First-principles data

crystal; space group; system; functional; remark; result
IrO2; No. 136; W-for-Ir substitution; RPBE on r²SCAN geometries; not checked against measurements; defect formation energy of dissolved W, chemical potentials fixed by bulk W and bulk Ir -3.35 eV
Ru(0001), with a quarter layer of O in hcp hollows (2×2); -; "O atom (bonded to H and C; donating an H bond to O) of intact adsorbed EtCOOH, coverage 0.99 per nm²"; r²SCAN ΔSCF on r²SCAN+rVV10 geometries; its lab check passed, but had no case like this; binding energy Eb of the oxygen 1s level with respect to the Fermi energy after calibration to one experimental line 533.29 eV
amorphous In-Ga-Zn oxide (In:Ga:Zn = 4:1:1); -; O atom (neighbours Zn at 1.97 Å (which has 4 O), In at 2.17 Å (5 O), In at 2.25 Å (6 O), In at 2.33 Å (6 O)), defect-free, quenched sample 1, 1 eV broadening, energy scale calibrated to ZnO's measured peak; LAK with a full core hole on r²SCAN geometries; "not checked against measurements; a learned potential made the glass"; "O K-edge absorption cross section at the 1st of 4 peaks 1.01 Mb; σ_abs at O K-edge peak 2 of 4 0.85 Mb; photoabsorption cross-section σ at the 3rd of 4 O K-edge peaks 0.51 Mb; O K-edge XAS peak cross-section (peak 4 of 4) 0.38 Mb"
gas-phase dissociative ionization e⁻ + AlH2(NMe2) → AlH2 + NMe2⁺ + 2 e⁻; -; -; CCSD(T)//ωB97X-D3(BJ); "not checked against measurements; a ground state's spin is unsure; the ion is taken intact, though it has a lower isomer"; 0 K thermochemical threshold energy 13.07 eV
OH adsorbed on Co/Si-terminated CoSi(100); -; -; rev-vdW-DF2; this method missed its lab check; formation energy (reference species: H2O(g), H2(g)) -0.85 eV
cyclo[CH2CH2CH2CH2CH] adsorbed on Si-terminated ZrSi2(021) (axes c < a < b); -; -; rev-vdW-DF2; -; "net Bader charge of the adsorbate -0.67 e; adsorbate-induced work function change, one adsorbate per 0.92 nm² -0.59 eV; highest unscaled harmonic adsorbate frequency ω_max 3007 cm⁻¹"
amorphous InGaZnO4 of low density (4.75 g/cm³); -; "O atom (bonded to 1 In, 2 Ga and 1 Zn; 3.30 Å from the defect) at an O vacancy holding two H (charge 0; as two H on metals; the missing O was bonded to 1 In and 3 Zn; nearest metals Zn at 1.9 Å, In at 2.0 Å, Zn at 2.1 Å, Zn at 2.9 Å and Zn at 3.1 Å)"; HSE06 on r²SCAN geometries; "such values missed their lab check; a learned potential made the glass; the sign means little, as η is near 1"; ¹⁷O quadrupole coupling C_Q (eQV_zz/h) -3.49 MHz
SnO2 (P42/mnm) with F on 1.56% of the O sites (8.6×10²⁰ cm⁻³); -; periodic array of neutral dopants, at the undoped r2SCAN lattice, no spin-orbit coupling; r2SCAN meta-GGA; the same calculation in HSE06 missed its lab check; "optical effective mass along the c axis (undoped host, rigid bands, same electron concentration) 0.332 m₀; m_opt,⊥c (undoped host, RBA, matched electron concentration) 0.405 m₀"
monoclinic HfO2; P21/c; Tc on Hf's site, net spin 0 μB at charge +3 and 1 μB at charge +2; r2SCAN meta-GGA; "the host also self-traps holes; such energies were too low in their lab check"; vertical photoionization energy for hole emission from charge state +3 0.79 eV
anatase (TiO2); -; pair made of a W-for-Ti substitution and a Ti-site vacancy, in the most stable geometry along its diffusion pathway; r2SCAN meta-GGA; not checked against measurements; "relaxation volume ΔV_rel of the -2 charge state, Fermi energy at the valence band edge 2.1 Å³; defect relaxation volume in charge state -2 at EF = E_CBM 3.2 Å³"
formation of Mo(NH2)* and (CH3)3CN* from Mo((CH3)3CN)(NH2)* on the Mo/N-terminated (001) facet of β-phase Mo2N; -; -; harmonic transition-state theory on optB88-vdW//rev-vdW-DF2; the same calculation in rev-vdW-DF2 missed its lab check on barriers; log10 of the reverse rate constant in s⁻¹ at 300 °C, per site at unit coverages 8.4
gaseous CCl2I2; -; name: dichlorodiiodomethane; r²SCAN-D4//ωB97X-D3(BJ); not checked against measurements; "IE_ad (rearranged cation structure) 8.95 eV; vertical first electron affinity 1.33 eV; electron affinity (adiabatic) 2.16 eV; first VDE of the corresponding monoanion 2.77 eV"